crystal & symmetry & system & functional & remark & result \\
\hline
Al₂NP & R3m & (112̄0)-oriented surface, 5.2 Å thick film & HSE06 hybrid DFT & - & IP 5.7 eV \\
SnSiO₄ & Cmmm & (0 1 0)-oriented surface, 9.8 Å thick film & MACE-MPA-0 (machine-learned potential) & - & surface energy per unit area 1.2 J m-2 \\
ZrPtSi & Pnma & (0 0 1)-oriented surface, 7.6 Å thick film & GGA-PBE & - & surface energy per unit area 2.3 J m-2 \\
Sn₂SSe₂Te & P3m1 & point defect V_S×, 24-atom simulation cell, with respect to the elemental phases & revPBE+D3(BJ) & doubtful: it includes the strain energy of another functional's geometry & ΔEf 1.2 eV \\
Ba₂SrSi₆ & P1̄ & point defect K_Ba, substitution level 1/8 & GGA-PBEsol & - & N(E) within ~0.4 eV of EF 0.320 states/eV per atom \\
CdO & F-43m & (110) surface, 3.6 Å film & GGA-PBE & - & average distance from each atom to its closest neighbor 2.093 angstrom; slab thickness d between the centres of the outermost atoms 1.845 angstrom; closest atom–atom distance 2.093 angstrom \\
Pb₅S₂Se₂Te & R3̄m & (112̄0)-oriented surface, 4.3 Å thick film & GGA-PBEsol & - & electron affinity χ 3.3 eV \\
Mo₂SeS₃ & - & point defect In_Mo (next to 4 S and 2 Se) in a sheet, with 25% indium & PBE+rVV10L & - & total spin magnetic moment of the cell 0.991 μB; largest local magnetic moment (spin contribution) 0.173 μB \\
Co₂Cu & I4/mmm & point defect V_Cu×, calculated in a cell of 27 atoms & RPBE & - & N(E) within ~0.4 eV of EF 1.013 states/eV per atom; spin polarization around the Fermi energy -66.92 %; total spin magnetic moment of the cell 29.81 μB; largest local magnetic moment (spin contribution) 1.690 μB \\
α-CaF₂ & - & (1 1 1)-oriented surface, 15.6 Å thick film & HSE06 hybrid DFT & - & electron affinity χ 1.1 eV \\
Sc₄InN₅ & I4/mmm & (1 1 0)-oriented surface, 9.1 Å thick film & GGA-PBE & - & theoretical minimum vertical band gap 0.886 eV \\
HgSnNP & P3m1 & - & PET-MAD-S 1.6 (machine-learned potential) & without LO-TO splitting & ω_max(Γ) 592 cm^-1 \\
Pt3SSe5 & P3m1 & Cl substituting for Se (site 4 of 5), 20% Cl & r2SCAN meta-GGA & - & N(E) within ~0.4 eV of EF 0.423 states/eV per atom \\
AgAl₄ & C2/m & (1 0 0)-oriented surface, 4.1 Å thick film & GGA-PBEsol & - & average distance from each atom to its closest neighbor 2.687 angstrom; slab thickness d between the centres of the outermost atoms 2.423 angstrom; closest atom–atom distance 2.651 angstrom \\
InGaAl2N4 & P3m1 & (11-20) surface, 8.1 Å film & AM05 & - & IP 5.3 eV \\
In₂Ga₂S₃Se & P3m1 & - & DFT-LDA & - & theoretical widest band gap in the vicinity of the Fermi level 0.496 eV; theoretical E_LUMO − E_HOMO 0.496 eV \\